Simulation summary

monoclinic Ti3HfSi4 (Pm), neutral silicon vacancy defect (site 1 of 4), 32-site supercell, all Δμ = 0 relative to the elemental phases by PET-OMAD-S (machine-learned potential) → formation energy 2.5 eV
monoclinic Li3PSe3S (Cm) by PET-OMat-S+D3(BJ) (machine-learned potential) → Voigt–Reuss–Hill shear modulus 9.62 GPa, Hill Young's modulus E_H 26.29 GPa, frequency of the highest optical mode at Γ in the computed cell 505.5 cm-1, mixing enthalpy with respect to I-42m Li3PS4 and I-42m Li3PSe4 0.371 meV per atom
Zr4GaAl3 (Pmmm) by r2SCAN → electronic density of states near the Fermi level (within about 0.4 eV) 0.644 states/eV per atom
rhombohedral AgHF2 (R-3m), (11-20) face, 7.4 Å thick film by HSE06@PBE → ionisation energy 7.6 eV